DFT results

compound, functional, formation enthalpy [eV/atom], lab value
alpha-cristobalite SiO2, DFT (PBEsol), -2.88, "formation enthalpy = -909.5 kJ/mol (α-cristobalite, 298 K)"